[r2SCAN] V interstitial in a-Si₃N₄, net charge +2, mean of per-cell minimum-energy sites (remark: this method missed its lab check; a learned potential made the glass; the guest binds to a flaw of the glass in some cells): distance from V to its nearest atom = 2.03 Å
[PBEsol] Pd in #225, substitutional V (Pd site) at the 1/2⟨110⟩ dislocation of edge character, b = 1/2⟨110⟩, ξ ∥ ⟨112⟩, (111) glide plane, defect repeated periodically every 9.5 Å along the line: distance from V to its nearest atom (at the core) = 2.52 Å, Löwdin charge of V (at the core) = 0.43 e, distance of its best site from the core's centre = 4.3 Å, excess Voronoi volume of its best site in the clean core = -2.2 %